Computed values

Sr₃NiZn₂ (#62) by r2SCAN -> energy of formation -0.1 eV per atom